Computed values

rVV10 predicts that an atomically thin sheet of orthorhombic WReS4 (tungsten rhenium sulfide) [Pmmn] (3 layers) has a work function of 4.51 eV.
PBEsol+DMFT gives hexagonal Mn3GeSn2 [P6/mmm] a largest lasting moment of a d shell in the paramagnet of 2.454 μB and a largest instantaneous moment of a d shell of 2.931 μB.
hybrid DFT (HSE06) gives monoclinic Ag2Te2Se [C2/m] a density of states within about 0.2 eV of the Fermi level of 0.451 states/eV per atom.
r2SCAN+SOC predicts that the (11-20) rhombohedral KLaSSe surface [R3m] (4.3 Å film) has an electron affinity of 1.75 eV.
hybrid DFT (HSE06) gives the (010) monoclinic La-In-Ga compound La3In2Ga2 surface [C2/m] (8.3 Å film) (remark: doubtful: it includes the strain energy of another functional's geometry) a surface energy of 0.97 J/m².
optB88-vdW predicts that the (11-20) surface of AuGaS2 [R-3m] (5.4 Å film) (remark: doubtful: the cell's symmetry or starting geometry may have kept it from a lower structure) has an ionization potential of 6.16 eV.
hybrid DFT (HSE06) gives hexagonal Zr-Ti-Al compound Zr2TiAl3 [P63/mmc] a density of states within about 0.4 eV of the Fermi level of 0.654 states/eV per atom.
hybrid DFT (HSE06) gives the (11-20) surface plane of rhombohedral HgZnO2 (mercury zinc oxide) [R-3m] (9.6 Å film) a calculated smallest direct gap of 2.758 eV.
DFT (LDA) gives the (101) tetragonal V-Pd-Cu compound VPd3Cu2 surface [P4/mmm] (13.2 Å film) a density of states within about 0.2 eV of the Fermi level of 0.735 states/eV per atom.
SevenNet-l3i5+D3(BJ) (machine-learned potential) predicts that Pt on the Al site (site 4 of 4) in kyanite (Al2SiO5) (1 in 8) has a substitution energy of 8.42 eV.
DFT (LDA) gives hexagonal Zr5Si3N [P63/mcm] a density of states within about 0.4 eV of the Fermi level of 0.450 states/eV per atom.
DFT (r2SCAN) predicts that SrCaAg2 [Pmma] has a lattice constant a of 4.703 Å, a lattice constant b of 4.275 Å and a lattice constant c of 11.63 Å.
hybrid DFT (HSE06) predicts that the (110) tetragonal Ca-Mg compound Ca4Mg surface [I4/m] (13.6 Å film) has a work function of 2.84 eV.
DFT (r2SCAN) predicts that the (110) tetragonal Pt-Au compound PtAu3 surface [P4/mmm] (6.1 Å film) has a surface energy of 1.30 J/m².
hybrid DFT (HSE06) gives the neutral Au self-interstitial in orthorhombic ScAuO3 (scandium gold oxide) [Cmmm] (30-atom cell) a calculated widest gap near the Fermi level of 0.254 eV, a calculated gap between filled and empty levels of 0.000 eV, a net spin moment of the cell of 1 μB and a largest spin moment on one atom of 0.268 μB.
rev-vdW-DF2 predicts that a neutral Se-on-Te antisite defect (site 1 of 3) in hexagonal W3MoSe2Te6 [P-6m2] (36-atom cell, from the pure elements) (remark: doubtful: it includes the strain energy of another functional's geometry) has a defect formation energy of -0.91 eV.
rev-vdW-DF2 gives Sc on the Zr site (site 3 of 3) in trigonal Zr3SSe3Te2 [P3m1] (1 in 12) (remark: doubtful: it includes the strain energy of another functional's geometry) a substitution energy of -0.25 eV.
PET-OMat-S (machine-learned potential) predicts that Ni on the Si site in tetragonal Sc3Si2 (scandium silicide) [P4/mbm] (1 in 12) has a substitution energy of 0.91 eV.
DFT (PBEsol) predicts that tetragonal Nb-Pd compound Nb2Pd [P4/nmm] has a density of states within about 0.4 eV of the Fermi level of 0.825 states/eV per atom.
PET-MAD-S 1.6 (machine-learned potential) predicts that Ba3CaTe2Se2 [Cmmm] has an energy of formation of -2.17 eV per atom.
DFT (PBEsol) gives H on the O site in scheelite-type CaMoO4 [I41/a] (1 in 16) (remark: doubtful: two programs disagree under PBEsol) a largest spin moment on one atom of 0.421 μB.
hybrid DFT (HSE06) predicts that a neutral Cd-on-Hg antisite defect (next to 1 Se and 3 Te) in trigonal Cd4Hg2SeTe5 [P3m1] (36-atom cell) has a mean outward shift of the defect site's first shell of neighbours of -0.005 Å and a largest shift of a host atom of 0.013 Å.
DFT (r2SCAN) predicts that Sb on the Mo site in rhombohedral WMoS2Te2 [R3m] (1 in 4) (remark: doubtful: the moment doesn't fit the electron count, so bands are partly filled on this k-mesh) has a net spin moment of the cell of 0.778 μB and a largest spin moment on one atom of 0.088 μB.
hybrid DFT (HSE06) predicts that the (100) surface plane of orthorhombic MgNb2S4 (magnesium niobium sulfide) [Pnnm] (14.3 Å film) (remark: doubtful: the run may have ended in a false, metastable or unconverged electronic or spin state) has a calculated band gap of 0.23 eV.
r2SCAN+rVV10 gives Ru3Co5 [Cmm2] a density of states within about 0.4 eV of the Fermi level of 1.082 states/eV per atom, a spin polarisation near the Fermi level of -13.71 % and a largest spin moment on one atom of 1.883 μB.
DFT (LDA) predicts that an atomically thin sheet of monoclinic WReS2Se2 [Cm] (2 layers) has a density of states within about 0.2 eV of the Fermi level of 0.402 states/eV per atom.
DFT (r2SCAN) predicts that Zr on the Co site in cubic Co-Pt compound CoPt3 [Pm-3m] (1 in 8) has a density of states within about 0.4 eV of the Fermi level of 0.774 states/eV per atom, a spin polarisation near the Fermi level of -12.55 % and a largest spin moment on one atom of 2.321 μB.
hybrid DFT (HSE06) gives the (110) surface plane of monoclinic TiTa2C2 (titanium tantalum carbide) [C2/c] (4.4 Å film) a density of states within about 0.2 eV of the Fermi level of 0.286 states/eV per atom.
DFT (r2SCAN) predicts that hexagonal Ta3CN2 [P-6m2] has a density of states within about 0.4 eV of the Fermi level of 0.365 states/eV per atom.
DFT (r2SCAN) gives the (010) surface plane of orthorhombic Ta3W2C5 (tantalum tungsten carbide) [Immm] (4.4 Å film) a density of states within about 0.2 eV of the Fermi level of 0.454 states/eV per atom.
DFT (r2SCAN) predicts that a neutral Co-on-vanadium antisite defect in tetragonal VCo6Ge (vanadium cobalt germanide) [P4/mmm] (32-atom cell, from the pure elements) (remark: doubtful) has a defect formation energy of 0.22 eV.
DFT (LDA) predicts that I on the Cl site (site 1 of 2) in tetragonal Cs2NiBrCl5 [I4mm] (20% I) has an onset of strong absorption (10 per μm) of 0.990 eV, a refractive index at 193 nm of 2.359 and an extinction coefficient at 193 nm of 0.362.